PBEsol ΔSCF on r²SCAN+rVV10 geometries gives a surface Co atom (bonded to 9 Co, and to S of the adsorbate; 0.1 Å above the adsorbate-free surface's top heavy atom; one of 2 alike) beside reacted BuSH (split into C4H9S (on Co) and H (on Co)) on clean (0001) surface of cobalt (coverage 1.19 per nm²) (remark: its lab check passed, but had no case like this; its calibration, in a metal, may not carry over; other products may be lower; about the mean of a spin-split line) a core-level Co 2p3/2 binding energy (from the Fermi level, calibrated to one measured line) of 778.17 eV.